Calculated properties

When Ta3VWCr (space group Imm2) is calculated with DFT (PBEsol), the average distance from V to its 14 nearest neighbors is 2.902 Å.